The band of the C-H stretch of CH2 bonded to C and N (the lower in wavenumber of 2 such; 3 modes per cell) at the reacting site after the step N-H* + Hf(NEtMe)4 → N-Hf(NEtMe)3* + HNEtMe on Si(100)-(2×1) surface made up of H–Si–Si–NH2 dimers with all NH2 groups on one side of the row (lateral cell size 1.2 nm²) was studied in rev-vdW-DF2 (remark: not checked against measurements; the product may have lower forms), where its infrared intensity per cell for polarization perpendicular to the surface equals 50 km/mol.
Within DD-PBE0 on HSE06 geometries, the Sr–vacancy complex (SrHf–VO) in m-hafnium oxide (charge +1, spin 1/2, on the O site with 3 Hf at a mean 2.08 Å, about C1 symmetry, nucleus: O with 3 Hf at 2.04 to 2.20 Å, 2.97 Å from the atom with the most spin) (remark: this charge is never the stable one) is found to have an isotropic ¹⁷O hyperfine constant A_iso of -2.73 MHz, a ¹⁷O anisotropic HFCC A_aniso (A∥ = A_iso + 2A_aniso) of -3.44 MHz, an oxygen-17 quadrupole coupling constant (QCC) of 1.30 MHz and an atomic spin population (Voronoi partitioning) of 0.019 electrons.
Within rev-vdW-DF2, atomic Al adsorbed on Al/Rh-terminated RhAl(110) precovered with 5.9 Cl per nm² (simulation cell of 1.01 nm² in the surface plane) (remark: an adsorbed state may be short-lived) is found to have a smallest bond length between Al of the adsorbate and Rh of the surface of 2.39 Å and a nearest-neighbour distance from adsorbate Al to surface Al of 2.85 Å.
Within ωB97M-V/SMD//B3LYP-D4, the Si-Si bond of the silicon cluster model SiF3-SiF3 undergoing oxidation by H2O2 in aqueous solution (3 extra explicit H2O, [etchant] = 1 M, multistep oxidation pathway) (remark: this method missed its lab check) is found to have an electronic energy change on forming the reactant complex from the isolated reactants of -60.2 kJ/mol, an electronic energy of transition state 1 (silicon–oxygen bond formation) referenced to the infinitely separated reactants of -57.8 kJ/mol, a ΔE_elec of the first intermediate (adduct) vs. separated reactants of -66.4 kJ/mol, an electronic energy of the second transition state relative to the separated reactants of -60.6 kJ/mol, a relative electronic energy of the second intermediate (adduct, separated reactants set to zero) of -66.6 kJ/mol and an electronic energy of TS3 (H transfer) relative to the separated reactants of -65.7 kJ/mol.
Within ωB97M-V/C-PCM//B3LYP-D4, Ge-Si bond oxidation in an aqueous medium with HO2⁻ as the oxidant (SiGe represented by a Ge(SiH3)(OH)2-SiH3 cluster) (2 extra explicit H2O, [etchant] = 1 M, multistep oxidation pathway) (remark: this method missed its lab check) is found to have a ΔG‡(TS1) vs. separated reactants (Si–O formation, 25 °C) of 12.9 kJ/mol, an IM1 Gibbs energy minus the sum of the isolated reactant Gibbs energies (bond unbroken, T = 25 °C) of -12.3 kJ/mol, a Gibbs free energy of TS2 (Ge–Si bond cleavage) relative to the separated reactants at 25 °C of 6.8 kJ/mol, a G_rel of Int2 (bond cleaved without replacement, T = 25 °C, isolated reactants as zero) of -33.8 kJ/mol and a Gibbs energy of the third transition state relative to the separated reactants (Ge-O forming and O-O breaking, 25 °C) of 9.8 kJ/mol.
Within r2SCAN meta-GGA, interstitial O in amorphous Ga-Zn oxide (Ga:Zn = 1:5) (at a site where it rests at charge 0 as a peroxide ion, with O bonded to Zn at 2.02 Å, Zn at 2.03 Å, Zn at 2.10 Å, and O bonded to Zn at 1.96 Å, Zn at 2.16 Å, Fermi level at the conduction band minimum, against ½O2) (remark: a learned potential made the glass; not checked against measurements, and a related check on crystals missed; a single hole may be bound too weakly; one site in one model; includes a lasting rearrangement of the glass) is found to have an energy required to form the defect in charge state -1 of -0.36 eV.
Within r2SCAN on HSE06 geometries, Mn at the Ti position (MnTi) in antiferrodistortive strontium titanate (charge -1, spin 2, about C1 symmetry, nucleus: Mn with 6 O at 1.92 to 2.10 Å, part of the defect and with the most spin) (remark: transition-metal guests' couplings missed their lab check; some of the distortion may be the host's own; the orbital term is left out, and may be large) is found to have a ⁵⁵Mn isotropic hyperfine coupling constant of -110 MHz and an A_aniso(⁵⁵Mn) (A∥ = A_iso + 2A_aniso) of 29.8 MHz.
Within RPBE//r2SCAN+rVV10, the reaction O-H* + Sn(NMe2)4 → O-Sn(NMe2)3* + HNMe2 (first ligand exchange) on hydroxylated wurtzite ZnO(10-10) with 3.0 singly coordinated (terminal) OH, 3.0 bridging OH and 3.0 H2O per nm² (1.34 nm² slab cell) (remark: not checked against measurements) is found to have an adsorption energy of the reactant before it reacts (negative values mean binding) of 1.11 eV, an energy of reaction between isolated reactants and isolated products of 0.26 eV, a reaction energy ΔE, separated reactants → separated products, at the most favorable site found of 0.25 eV, a product-complex energy relative to the separated reactants (products adsorbed, not yet desorbed) of 0.93 eV and an energy cost of desorbing the gaseous product from the surface of -0.68 eV.
Within LC-ωPBE, a C3≡Si• dangling bond near the SiO2/4H-SiC polar-face interfaces, model 3 (0.6 Å into the 4H-SiC from interface 1, the Si face, (0001), of 4H-SiC against SiO2, total charge 0, reaction: Si• + H2 → Si-H + H) (remark: one path at one site in one model; the same calculation in HSE06 missed its lab check) is found to have a reaction energy for infinitely separated reactants and products of 0.56 eV.
Within HSE06 on r2SCAN geometries, an O atom (neighbours In at 2.08 Å (which has 4 O), In at 2.09 Å (4 O), In at 2.18 Å (6 O); 2.89 Å from the defect) at an O vacancy with one H 3.4 Å away (charge 0; as H on metal; the missing O was bonded to 2 In and 1 Ga; the metals nearest to the vacant site are In at 2.0 Å, In at 2.1 Å, In at 3.4 Å, In at 3.5 Å and In at 3.7 Å) in amorphous InGaO_x (In/Ga = 3/1) (remark: not checked against measurements; a learned potential made the glass; this form is never the stable one in HSE06) is found to have a ¹⁷O isotropic hyperfine coupling constant of -99.0 MHz, a smallest-magnitude ¹⁷O A-tensor principal component of -73.0 MHz, an intermediate-magnitude ¹⁷O A-tensor principal component of -74.0 MHz and a principal ¹⁷O HFCC (largest in magnitude) of -152 MHz.
Within B3LYP-D4/C-PCM, the third transition state in the aqueous cleavage of the Si-O bond of Si(NH2)3-OSiH3 (a cluster model of silicon oxynitride) by water (helped by NH3) (3 further explicit waters, etchant at 1 mol/L, associative path; at this point: Si-O breaks) is found to have a Si–O distance to the leaving group of 2.463 Å and an abs(ν_imag) of 105 cm-1.
γ-InSe (R3m) with Br on 3.12% of the Se sites (5.3×10²⁰ cm⁻³) (bulk layered crystal, periodic array of neutral dopants, site beside 3 In (in its layer's upper half, along z), at the undoped r2SCAN+rVV10 lattice, site symmetry 3m, no spin-orbit coupling) was studied in r2SCAN on r2SCAN+rVV10 geometries (remark: the same calculation in HSE06 missed its lab check; another form is close in energy, and other methods may prefer it), where its theoretical Eg(doped) − Eg(undoped), taken between host-like band edges equals -0.013 eV.